DFT results

At the ωB97M-V//ωB97X-D3(BJ) level, gaseous ScH2⁻ (anion of: scandium dihydride) (remark: spin-contaminated) shows a spin multiplicity of the ground state of 1.

At the PBEsol level, the band of the antisymmetric C-H stretch of CH3 bonded to N (the higher in wavenumber of 2 such; 3 modes per cell) at the reacting site after the step O-H* + HfCp(NMe2)3 → O-Hf(C5H5)(NMe2)2* + HNMe2 on α-cristobalite SiO2(101) with 4.9 single silanols per nm² (1.6 nm² cell) (remark: the product may have lower forms) shows a mean bond length ⟨r⟩ of the stretching bonds of 1.103 Å.

According to r2SCAN, a Zn atom (bonded to 4 O; 3.90 Å from the defect) at an O vacancy holding one H (charge -1; as H on metal; the missing O was bonded to 1 In, 1 Ga and 2 Zn; nearest metals In at 1.7 Å, In at 2.1 Å, Zn at 2.2 Å, Ga at 2.7 Å and Zn at 3.2 Å) in amorphous In-Ga-Zn oxide (In:Ga:Zn = 1:1:2) (remark: such values missed their lab check; a learned potential made the glass; metals trap two of the electrons, and in HSE06 such forms are almost never as stable as charge +1; includes a lasting rearrangement of the glass) has a nuclear quadrupole coupling constant C_Q of ⁶⁷Zn of 14.8 MHz and a η (EFG) of 0.82.

According to harmonic transition-state theory on rev-vdW-DF2, the reaction Co(CO)3(NO)* → Co(CO)3* + NO* on Co/Si-terminated CoSi(100) precovered with 6.8 Cl per nm² (slab area 1.17 × 10⁻¹⁴ cm² per cell) (remark: this method missed its lab check on clean surfaces' barriers; the surface itself rearranges; the layer rearranges into a higher form than its reference, and a lower one may exist; may be too fast, as any rise to the separated fragments isn't counted) has a log10(reaction probability per collision from the gas) at 300 °C, site blocking by the layer ignored of -6.8.